Relaxed structures from a DFT study of N on O's site near the interface of amorphous Al2O3 on amorphous In3GaZn2O8

They can include metastable forms and reference structures, such as a clean host or a free molecule. Learned potentials proposed many of the starting structures, and made any amorphous part.

A periodic cell (Al52Ga10In30NO157Zn20, net moment 1 μB), relaxed in HSE06:
270
Lattice="11 0 0 0 11 0 0 0 26.1985" pbc="T T T"
O 7.541 9.466 0.244
O 0.329 10.06 0.202
In 8.243 3.516 0.398
O 5.531 7.182 0.607
In 2.585 3.744 0.661
Zn 6.929 0.226 0.797
Zn 3.6 0.334 0.767
O 9.252 5.159 1.015
Ga 5.744 5.3 1.042
O 5.997 3.188 1.136
In 3.463 7.46 1.089
O 1.312 7.71 1.131
In 9.385 9.087 1.08
O 3.875 5.215 1.414
In 0.106 6.005 1.411
Zn 0.061 2.393 1.614
O 9.188 2.245 1.703
O 3.275 9.666 1.739
O 3.309 2.024 1.92
Zn 1.338 9.711 1.946
O 1.06 3.951 2.266
O 5.869 0.12 2.427
O 9.473 7.478 2.394
O 0.876 0.778 2.579
O 8.872 10.489 2.584
O 6.544 5.664 2.742
Zn 8.485 5.709 2.72
In 5.367 2.119 2.773
O 3.923 7.257 3.138
Zn 4.143 5.167 3.42
Ga 10.338 0.069 3.517
Ga 2.363 1.52 3.481
Zn 8.887 2.694 3.537
O 0.583 6.48 3.593
O 0.263 9.423 3.631
In 4.276 9.427 3.569
O 7.172 1.949 3.944
O 9.457 4.478 4.013
Ga 10.22 7.716 4.102
O 4.75 3.5 4.182
O 6.151 8.923 4.195
In 7.275 10.691 4.155
O 3.545 0.328 4.285
In 0.666 4.412 4.302
Zn 2.325 7.082 4.28
O 10.047 1.469 4.617
In 6.459 6.893 4.57
O 2.678 5.25 4.826
O 1.788 2.559 4.89
O 8.562 7.129 4.989
O 2.949 8.678 5.214
Zn 1.199 9.475 5.382
In 6.327 2.867 5.617
O 8.847 10.163 5.59
O 6.888 4.976 5.666
O 10.858 8.078 5.882
Zn 4.356 0.479 6.039
O 6.384 0.492 5.999
In 8.982 4.954 6.053
In 3.134 3.867 6.215
O 5.174 6.895 6.228
O 0.124 4.838 6.27
In 9.173 1.034 6.494
Zn 1.181 1.585 6.544
O 4.528 2.366 6.602
O 8.126 2.932 6.757
In 8.908 8.389 6.823
O 1.171 10.643 6.869
Zn 0.389 6.55 7.052
In 3.907 8.21 7.087
Zn 5.885 5.45 7.294
O 10.609 2.042 7.495
O 9.366 6.391 7.634
O 4.369 10.224 7.557
O 2.135 2.832 7.763
O 1.799 7.729 7.845
O 7.203 8.718 7.941
In 6.474 10.736 7.999
O 4.191 4.692 8.055
Ga 0.943 9.44 8.208
O 8.388 0.544 8.416
In 4.022 2.503 8.688
O 10.197 9.113 8.775
O 5.982 1.702 8.937
In 7.792 2.767 8.854
O 6.834 4.819 8.914
In 0.383 2.986 9.127
Zn 8.654 5.575 9.247
O 4.421 7.954 9.173
O 9.44 3.818 9.736
O 3.332 0.945 9.839
Zn 2.232 7.484 9.798
In 6.572 8.1 9.827
O 1.853 9.574 9.814
In 4.001 10.015 9.805
In 4.785 5.233 10.011
In 9.289 0.11 10.217
O 6.101 10.123 10.16
O 10.958 1.253 10.306
Ga 10.122 8.064 10.338
O 1.77 3.83 10.409
O 8.489 7.18 10.408
Zn 1.621 0.367 10.642
O 0.485 6.918 10.645
O 4.573 3.271 10.692
Zn 5.933 1.631 10.923
O 7.969 1.678 10.909
O 3.177 6.337 11.032
O 5.983 6.502 11.133
O 9.818 9.517 11.524
Ga 2.964 2.942 11.598
In 9.172 2.998 11.913
In 1.351 5.382 11.875
O 3.714 9.524 12.009
N 2.041 1.408 12.222
Zn 7.819 6.434 12.167
In 4.46 7.467 12.289
O 10.821 3.991 12.463
O 5.325 1.215 12.691
O 7.933 4.573 12.656
O 6.194 8.528 12.754
Zn 5.498 10.32 12.798
O 2.903 4.266 12.859
O 9.994 1.42 13.331
Ga 9.895 8.982 13.313
O 8.67 7.602 13.521
Ga 0.813 1.463 13.618
In 2.451 9.425 13.658
O 0.596 8.403 13.763
O 0.812 5.703 14.013
O 3.394 7.514 14.014
Ga 5.886 2.028 14.217
Al 10.93 4.225 14.19
O 5.656 3.874 14.265
Al 7.486 4.216 14.322
Zn 3.845 4.511 14.414
O 7.689 2.419 14.47
In 7.103 8.525 14.616
O 1.386 10.978 14.557
O 6.34 10.479 14.69
O 0.923 2.9 14.768
O 9.41 9.951 14.837
Al 0.71 7.107 14.973
O 9.43 4.479 15.101
In 9.127 1.096 15.233
O 7.261 5.696 15.393
O 3.05 9.377 15.728
O 5.235 1.58 15.944
O 4.037 5.783 15.944
O 10.174 7.268 15.887
Al 3.62 7.634 15.865
Al 8.95 5.974 15.986
O 5.606 7.688 15.966
O 1.9 6.88 16.219
Al 6.136 0.075 16.311
O 3.001 3.542 16.299
Al 9.746 8.981 16.318
Al 1.824 10.537 16.268
Al 5.752 5.87 16.43
Al 1.213 2.655 16.528
O 8.056 8.498 16.634
O 10.374 2.074 16.706
Al 2.359 5.202 16.72
O 7.816 0.421 16.803
O 2.046 1.154 16.888
O 0.279 9.737 16.932
Al 4.53 2.881 16.97
O 0.635 4.335 17.051
O 5.721 4.195 17.248
Al 9.765 3.605 17.388
O 5.48 9.86 17.407
Al 6.519 8.292 17.505
O 8.878 5.188 17.573
O 8.03 2.91 17.832
O 3.827 7.766 17.875
O 6.605 6.428 17.984
Al 7.251 4.476 18.133
O 2.575 10.277 18.219
Al 4.066 9.419 18.349
Al 7.901 1.257 18.354
O 4.189 2.051 18.465
O 2.523 5.325 18.468
Al 2.528 1.153 18.718
Al 0.817 9.646 18.672
O 1.414 2.598 18.803
Al 2.68 6.986 18.962
Al 1.075 4.397 19.09
O 6.451 0.642 19.169
O 10.19 3.523 19.185
O 1.304 8.03 19.169
O 6.79 8.57 19.258
O 10.132 9.125 19.271
O 9.313 0.917 19.368
Al 10.871 1.88 19.536
O 0.018 5.789 19.454
O 0.768 0.233 19.559
Al 7.186 6.842 19.707
O 7.473 4.778 19.884
Al 9.41 5.076 19.947
Al 10.638 7.473 19.913
Al 5.055 1.583 19.976
O 8.898 6.845 20.038
O 4.5 9.4 20.14
Al 6.348 10.034 20.29
Al 9.459 10.387 20.261
O 3.326 0.919 20.407
O 3.404 6.814 20.557
O 1.809 4.345 20.909
O 5.903 6.431 20.885
O 5.886 2.875 20.976
O 7.946 10.247 21.059
O 0.423 1.93 21.274
Al 6.109 4.675 21.331
Al 4.796 7.808 21.297
O 5.542 0.409 21.384
Al 0.93 0.218 21.464
O 2.053 9.853 21.55
Al 3.765 10.521 21.479
O 9.811 4.666 21.626
O 0.121 7.462 21.626
Al 2.913 5.529 21.65
O 10.386 10.435 21.737
O 6.132 8.836 21.959
Al 1.343 3.127 22.093
O 4.329 4.605 22.22
Al 6.486 1.716 22.306
Al 1.669 8.182 22.39
Al 0.077 5.783 22.517
O 3.591 8.295 22.585
Al 7.522 9.611 22.645
O 8.143 2.323 22.693
O 7.152 4.879 22.838
O 1.849 6.331 22.805
O 2.729 2.442 23.017
Al 8.8 4.137 22.983
O 0.601 4.071 23.335
O 3.952 10.942 23.287
O 0.99 0.439 23.43
Al 10.41 10.011 23.426
Al 4.116 3.419 23.52
O 8.936 8.92 23.459
O 6.996 0.108 23.553
O 5.557 2.404 23.689
O 9.767 5.908 23.75
Al 2.621 0.88 23.878
O 0.706 8.827 23.857
O 4.964 6.455 24.09
Al 6.509 5.779 24.241
Al 4.1 7.921 24.212
Al 8.531 1.535 24.255
Al 5.383 10.818 24.332
Al 9.199 7.4 24.405
O 9.803 0.332 24.556
O 9.322 3.372 24.602
O 7.508 7.135 24.833
O 5.343 9.116 24.807
Al 0.059 3.829 24.97
Al 0.508 0.592 25.349
O 3.989 3.388 25.304
O 2.775 8.055 25.344
O 2.326 0.609 25.55
O 7.44 1.795 25.64
Al 5.665 2.58 25.59
O 6.576 4.638 25.591
Al 0.975 8.412 25.617
O 5.169 0.763 25.823
O 10.216 7.784 25.782
Al 6.501 8.225 25.814
O 0.427 2.307 25.85
O 1.013 4.918 25.978

A periodic cell (Al52Ga10In30NO157Zn20, charge -1), relaxed in HSE06:
270
Lattice="11 0 0 0 11 0 0 0 26.1985" pbc="T T T"
O 7.54 9.468 0.239
O 0.342 10.066 0.201
In 8.245 3.525 0.402
O 5.53 7.187 0.617
In 2.583 3.739 0.666
Zn 6.944 0.234 0.799
Zn 3.616 0.328 0.776
O 9.242 5.168 1.032
O 5.998 3.192 1.136
Ga 5.742 5.302 1.054
In 3.458 7.458 1.094
O 1.305 7.709 1.13
In 9.38 9.084 1.085
O 3.871 5.215 1.414
In 0.104 6 1.429
Zn 0.058 2.388 1.619
O 9.184 2.248 1.704
O 3.275 9.662 1.747
O 3.306 2.022 1.919
Zn 1.337 9.712 1.954
O 1.054 3.948 2.27
O 5.87 0.121 2.416
O 9.467 7.478 2.399
O 0.871 0.774 2.577
O 8.863 10.489 2.575
Zn 8.471 5.713 2.745
In 5.371 2.116 2.772
O 6.53 5.665 2.757
O 3.896 7.248 3.145
Zn 4.136 5.163 3.43
Ga 10.331 0.058 3.516
Ga 2.359 1.52 3.482
Zn 8.878 2.683 3.544
O 0.572 6.47 3.595
O 0.257 9.417 3.635
In 4.249 9.412 3.595
O 7.164 1.941 3.953
O 9.443 4.467 4.025
Ga 10.204 7.705 4.113
O 4.754 3.495 4.167
O 6.132 8.906 4.194
In 7.254 10.68 4.164
O 3.535 0.326 4.285
In 0.658 4.402 4.311
Zn 2.309 7.071 4.305
O 10.037 1.454 4.614
In 6.439 6.88 4.616
O 2.674 5.239 4.836
O 1.777 2.557 4.885
O 8.544 7.113 4.989
O 2.927 8.676 5.223
Zn 1.171 9.459 5.407
In 6.302 2.863 5.624
O 8.825 10.143 5.586
O 6.864 4.976 5.706
O 10.836 8.059 5.88
O 6.346 0.476 5.987
Zn 4.324 0.497 6.054
In 8.971 4.925 6.074
In 3.103 3.89 6.266
O 0.122 4.846 6.268
O 5.124 6.875 6.254
In 9.165 1.012 6.496
Zn 1.161 1.577 6.532
O 4.504 2.387 6.61
O 8.104 2.911 6.747
In 8.896 8.373 6.849
O 1.12 10.638 6.882
Zn 0.369 6.548 7.085
In 3.876 8.217 7.119
Zn 5.845 5.438 7.345
O 10.584 2.079 7.451
O 9.343 6.362 7.639
O 4.324 10.242 7.568
O 2.113 2.808 7.755
O 1.785 7.731 7.843
O 7.155 8.681 7.923
In 6.441 10.714 7.993
O 4.159 4.68 8.123
Ga 0.926 9.441 8.241
O 8.366 0.508 8.396
In 3.981 2.49 8.726
O 10.174 9.052 8.748
In 7.775 2.737 8.848
O 5.954 1.678 8.91
O 6.816 4.779 8.941
In 0.372 2.901 9.147
O 4.371 7.985 9.195
Zn 8.643 5.539 9.265
O 9.434 3.782 9.722
Zn 2.24 7.481 9.824
In 6.525 8.078 9.828
O 1.829 9.55 9.841
O 3.254 0.964 9.896
In 3.972 10.046 9.852
In 4.782 5.131 10.118
O 6.111 10.116 10.139
In 9.227 0.058 10.219
O 10.915 1.152 10.239
Ga 10.121 7.999 10.323
O 8.46 7.155 10.393
O 1.806 3.593 10.456
O 0.482 6.83 10.576
O 4.574 3.17 10.743
Zn 1.541 0.322 10.79
Zn 5.95 1.629 10.915
O 7.962 1.671 10.88
O 3.175 6.283 11.056
O 5.939 6.499 11.15
O 9.785 9.466 11.491
Ga 2.966 2.587 11.679
In 1.431 5.238 11.806
In 9.152 2.997 11.909
O 3.793 9.505 11.967
Zn 7.788 6.444 12.17
In 4.412 7.488 12.334
O 10.78 4.054 12.415
N 2.213 1.007 12.475
O 7.896 4.566 12.627
O 5.431 1.19 12.698
O 2.902 4.048 12.838
O 6.215 8.486 12.77
Zn 5.536 10.295 12.795
O 9.975 1.45 13.275
Ga 9.922 8.967 13.292
O 8.701 7.576 13.511
Ga 0.813 1.453 13.585
In 2.433 9.82 13.577
O 0.661 8.5 13.661
O 0.916 5.717 13.962
O 3.299 7.68 14.003
Al 10.941 4.292 14.132
Ga 5.926 2.045 14.214
O 5.671 3.885 14.272
Al 7.509 4.242 14.317
Zn 3.825 4.443 14.378
O 7.72 2.447 14.503
In 7.152 8.535 14.61
O 1.061 0.009 14.733
O 0.895 2.939 14.708
O 6.359 10.47 14.697
Al 0.834 7.185 14.843
O 9.359 9.926 14.812
O 9.44 4.555 15.03
In 9.172 1.087 15.199
O 7.266 5.737 15.369
O 3.029 9.514 15.699
O 10.254 7.301 15.784
Al 3.597 7.734 15.807
O 5.255 1.598 15.942
O 4.03 5.831 15.857
Al 8.98 6.046 15.927
O 5.607 7.734 15.954
O 1.907 6.941 16.202
Al 6.156 0.094 16.302
O 3.011 3.575 16.26
Al 9.779 8.971 16.285
Al 1.751 10.585 16.309
Al 1.199 2.684 16.443
Al 5.737 5.909 16.379
O 8.103 8.435 16.64
O 10.372 2.114 16.676
Al 2.38 5.256 16.674
O 7.839 0.433 16.797
O 2.037 1.215 16.918
Al 4.541 2.913 16.942
O 0.244 9.747 17.003
O 0.656 4.339 17.054
O 5.716 4.239 17.215
Al 9.766 3.634 17.377
O 5.498 9.89 17.413
O 8.891 5.226 17.515
Al 6.53 8.307 17.491
O 8.026 2.95 17.817
O 3.813 7.822 17.849
O 6.595 6.449 17.971
Al 7.256 4.531 18.087
O 2.558 10.326 18.249
Al 7.913 1.292 18.334
Al 4.058 9.468 18.328
O 2.534 5.362 18.434
O 4.204 2.105 18.456
Al 2.544 1.217 18.718
Al 0.807 9.67 18.72
O 1.424 2.627 18.891
Al 2.687 7.02 18.939
Al 1.09 4.424 19.058
O 6.463 0.677 19.16
O 10.18 3.548 19.175
O 1.31 8.053 19.196
O 6.799 8.59 19.249
O 10.135 9.141 19.333
O 9.308 0.96 19.378
O 0.025 5.807 19.451
O 0.732 0.25 19.614
Al 10.873 1.917 19.569
Al 7.192 6.859 19.691
O 7.476 4.807 19.857
Al 9.418 5.09 19.946
Al 10.64 7.488 19.927
Al 5.072 1.618 19.962
O 8.903 6.856 20.042
O 4.505 9.434 20.13
Al 6.357 10.064 20.268
Al 9.473 10.434 20.276
O 3.347 0.958 20.398
O 3.418 6.837 20.537
O 1.814 4.388 20.916
O 5.914 6.458 20.882
O 5.9 2.904 20.974
O 7.948 10.273 21.054
O 0.405 1.961 21.316
Al 6.123 4.702 21.318
Al 4.801 7.84 21.277
O 5.555 0.439 21.377
Al 0.914 0.246 21.502
Al 3.773 10.561 21.466
O 9.818 4.679 21.627
Al 2.926 5.564 21.645
O 0.124 7.475 21.64
O 2.058 9.89 21.567
O 10.368 10.47 21.777
O 6.13 8.861 21.956
Al 1.357 3.16 22.09
O 4.339 4.632 22.216
Al 6.491 1.742 22.301
Al 1.674 8.206 22.393
Al 0.089 5.797 22.52
O 3.596 8.302 22.58
Al 7.523 9.631 22.633
O 8.15 2.339 22.697
O 7.159 4.897 22.835
O 1.863 6.357 22.809
O 2.74 2.464 23.014
Al 8.809 4.155 22.987
O 0.616 4.096 23.344
O 3.963 10.964 23.282
Al 10.394 10.011 23.45
O 1.004 0.464 23.453
Al 4.124 3.446 23.517
O 8.924 8.924 23.462
O 7.003 0.121 23.556
O 5.565 2.429 23.687
O 9.768 5.917 23.749
Al 2.639 0.905 23.886
O 0.707 8.843 23.863
O 4.96 6.457 24.109
Al 6.507 5.782 24.243
Al 4.096 7.925 24.209
Al 8.534 1.542 24.255
Al 5.39 10.822 24.33
Al 9.191 7.405 24.406
O 9.806 0.339 24.572
O 9.332 3.384 24.605
O 7.504 7.136 24.839
O 5.34 9.12 24.807
Al 0.067 3.836 24.973
Al 0.526 0.599 25.349
O 3.99 3.398 25.302
O 2.775 8.061 25.346
O 2.346 0.624 25.558
O 7.445 1.805 25.64
Al 5.667 2.59 25.588
O 6.576 4.642 25.593
Al 0.975 8.419 25.622
O 5.176 0.771 25.817
O 10.21 7.799 25.778
Al 6.495 8.228 25.817
O 0.438 2.314 25.854
O 1.011 4.925 25.988

A periodic cell (Al52Ga10In30O158Zn20), relaxed in r2SCAN:
270
Lattice="11 0 0 0 11 0 0 0 26.1985" pbc="T T T"
O 0.326 10.072 0.177
O 7.53 9.462 0.252
In 8.185 3.47 0.518
O 5.488 7.153 0.588
In 2.56 3.72 0.698
Zn 6.938 0.236 0.831
Zn 3.571 0.358 0.79
O 9.271 5.125 0.951
Ga 5.717 5.272 1.047
In 3.414 7.459 1.073
O 1.275 7.709 1.097
In 9.388 9.097 1.141
O 5.978 3.135 1.175
O 3.855 5.204 1.425
In 0.145 5.944 1.445
Zn 0.043 2.332 1.671
O 3.257 9.669 1.704
O 9.168 2.216 1.801
O 3.292 2.016 1.94
Zn 1.319 9.769 1.946
O 1.033 3.93 2.265
O 5.865 0.105 2.427
O 9.517 7.415 2.364
O 0.851 0.747 2.667
O 6.606 5.614 2.686
Zn 8.546 5.655 2.701
O 8.905 10.499 2.665
In 5.331 2.096 2.866
O 3.965 7.276 3.103
Zn 4.179 5.23 3.429
Ga 2.36 1.482 3.515
In 4.377 9.465 3.508
O 0.651 6.444 3.596
O 0.261 9.372 3.592
Zn 8.965 2.663 3.666
Ga 10.316 0.021 3.763
O 7.199 1.94 3.962
O 9.559 4.485 4.053
Ga 10.285 7.673 4.082
O 6.256 8.93 4.149
In 7.332 10.714 4.219
O 3.687 0.401 4.27
O 4.775 3.568 4.253
Zn 2.397 7.119 4.305
In 0.735 4.389 4.377
In 6.536 6.89 4.489
O 10.146 1.528 4.796
O 2.678 5.282 4.819
O 1.862 2.568 4.92
O 8.632 7.144 4.963
O 3.095 8.727 5.192
Zn 1.317 9.426 5.256
O 6.971 4.924 5.635
O 9.048 10.251 5.587
In 6.461 2.809 5.702
O 0.004 8.029 5.839
Zn 4.41 0.43 6.084
O 6.456 0.456 6.08
In 3.385 3.854 6.075
In 9.031 4.998 6.07
O 5.177 6.866 6.059
O 0.212 4.716 6.539
Zn 1.314 1.583 6.584
O 4.648 2.29 6.662
O 1.233 10.662 6.668
In 9.383 0.99 6.794
O 8.33 2.916 6.814
In 8.993 8.45 6.799
Zn 0.478 6.588 7.096
In 4.026 8.207 7.1
Zn 5.938 5.534 7.203
O 9.433 6.471 7.55
O 2.27 2.953 7.685
O 4.34 10.282 7.713
O 10.918 1.732 7.938
O 4.28 4.692 7.947
O 1.925 7.793 7.863
O 7.269 8.85 7.896
Ga 0.971 9.486 8.028
In 6.544 10.85 8.137
In 0.504 3.612 8.621
O 10.277 9.028 8.56
In 4.083 2.647 8.738
O 8.393 0.713 8.775
O 6.893 4.955 8.836
In 7.781 2.929 8.854
O 4.752 7.528 8.979
O 5.927 1.769 9.145
Zn 8.643 5.808 9.158
O 9.694 4.207 9.532
O 1.806 9.883 9.631
In 4.851 5.505 9.839
Zn 2.206 7.744 9.842
In 6.634 8.121 9.768
In 3.859 10.474 9.828
O 2.973 1.426 10.223
O 5.987 10.097 10.151
Ga 10.098 8.316 10.284
O 8.54 7.286 10.402
Zn 1.141 0.558 10.451
O 1.365 3.834 10.645
O 4.55 3.568 10.738
O 0.515 7.219 10.733
O 7.967 2.625 10.906
O 3.184 6.457 10.921
In 8.594 0.523 10.99
O 10.543 1.538 11.08
Zn 6.037 2.377 11.222
O 6.119 6.494 11.252
O 9.633 9.685 11.446
Ga 2.929 2.95 11.572
In 9.694 3.585 11.555
O 3.736 9.447 11.687
In 1.468 5.631 11.855
Zn 7.944 6.542 12.22
In 4.537 7.482 12.235
Zn 5.545 10.401 12.212
O 6.757 0.89 12.296
O 1.515 0.2 12.446
O 6.107 8.682 12.83
Ga 0.162 1.283 12.888
O 2.683 4.304 12.909
O 8.454 4.747 12.889
O 3.539 2.034 13.211
Ga 9.85 9.366 13.341
O 10.818 3.033 13.363
In 2.493 9.656 13.395
O 9.737 0.33 13.468
O 4.391 0.853 13.454
O 8.707 7.818 13.487
O 0.292 5.81 13.663
O 3.244 7.599 13.782
O 5.886 3.486 13.862
O 0.538 8.724 13.915
Ga 6.162 1.536 14.106
Zn 4.033 3.818 14.127
Al 7.581 4.051 14.313
Al 10.8 4.347 14.504
In 7.132 8.681 14.574
O 7.854 2.309 14.708
Al 0.577 7.162 14.758
O 6.544 10.68 14.819
O 9.165 9.713 15.198
In 9.106 0.834 15.412
O 7.153 5.509 15.424
O 9.334 4.437 15.513
O 2.945 9.387 15.512
Al 3.52 7.578 15.585
O 1.51 0.93 15.711
O 4.009 5.654 15.687
O 0.868 4.149 15.908
O 1.867 6.768 15.882
O 10.215 7.095 15.939
O 5.548 7.637 15.888
O 5.386 1.554 16.144
Al 8.712 6.118 16.203
O 3.041 3.266 16.29
Al 2.408 5.057 16.327
Al 5.633 5.787 16.341
Al 1.79 10.376 16.311
Al 6.195 0.069 16.478
Al 1.254 2.463 16.462
Al 9.726 8.719 16.48
O 10.345 2.105 16.686
O 8.083 7.936 16.771
Al 4.535 2.747 17.047
O 0.27 9.611 16.972
O 7.872 0.222 17.081
Al 9.429 3.546 17.194
O 5.566 4.159 17.297
O 5.452 9.751 17.373
Al 6.42 8.147 17.475
O 3.604 7.796 17.707
O 8.739 5.184 17.781
O 7.876 2.876 17.901
O 6.389 6.342 18.018
O 2.606 10.524 18
O 2.222 5.264 18.142
Al 7.056 4.466 18.197
Al 3.981 9.406 18.249
O 1.395 2.449 18.407
Al 7.808 1.234 18.482
O 4.077 1.996 18.593
Al 0.676 9.634 18.702
Al 2.517 6.911 18.765
Al 2.508 1.119 18.981
O 10.296 3.549 18.964
Al 1.02 4.39 19.148
O 1.229 8.048 19.147
O 6.332 0.601 19.198
O 6.684 8.516 19.235
O 10.025 9.155 19.294
O 9.267 0.953 19.45
Al 10.827 1.851 19.377
O 0.788 0.228 19.501
O 10.989 5.81 19.46
Al 7.083 6.809 19.716
Al 9.319 5.081 19.799
O 7.366 4.749 19.93
Al 10.532 7.48 19.931
O 8.813 6.845 19.989
Al 4.997 1.548 20.082
O 4.351 9.389 20.056
O 3.325 6.71 20.347
Al 6.239 9.976 20.273
Al 9.355 10.405 20.325
O 3.197 0.916 20.601
O 1.833 4.229 20.785
O 5.811 6.398 20.89
O 5.859 2.815 21.02
O 0.446 1.966 21.1
O 7.837 10.212 21.063
Al 4.675 7.758 21.173
O 5.439 0.341 21.403
Al 6.049 4.639 21.351
Al 0.896 0.252 21.529
O 9.734 4.645 21.509
Al 2.875 5.492 21.537
O 1.95 9.811 21.523
O 10.98 7.502 21.633
Al 3.691 10.425 21.559
O 10.328 10.483 21.756
O 5.995 8.806 21.872
Al 1.314 3.095 22.084
O 4.28 4.597 22.155
Al 6.447 1.638 22.381
Al 1.564 8.178 22.367
Al 10.964 5.769 22.452
O 3.515 8.226 22.504
O 1.755 6.287 22.64
Al 7.365 9.562 22.644
O 8.116 2.275 22.691
O 7.097 4.857 22.836
Al 8.755 4.133 22.937
O 2.732 2.525 23.016
O 0.504 4.054 23.272
O 3.87 10.894 23.335
O 1.016 0.597 23.356
O 8.805 8.867 23.417
Al 10.252 9.94 23.423
O 6.855 0.055 23.525
Al 4.108 3.493 23.55
O 5.523 2.429 23.702
O 9.666 5.889 23.677
O 0.645 8.873 23.825
Al 2.631 0.977 23.9
O 4.877 6.355 24.061
Al 4.056 7.856 24.163
Al 8.602 1.631 24.296
Al 6.449 5.731 24.26
Al 9.114 7.36 24.411
Al 5.305 10.762 24.384
O 9.79 0.315 24.512
O 9.286 3.381 24.568
O 7.435 7.093 24.844
O 5.319 9.039 24.764
Al 0.019 3.824 24.968
Al 0.485 0.594 25.335
O 3.96 3.386 25.323
O 2.715 8.032 25.266
O 2.295 0.67 25.555
O 7.445 1.766 25.645
Al 5.646 2.578 25.611
O 6.519 4.567 25.584
Al 0.926 8.417 25.605
O 10.161 7.821 25.725
O 5.134 0.754 25.828
Al 6.479 8.215 25.849
O 0.314 2.291 25.856
O 1.019 4.91 25.926
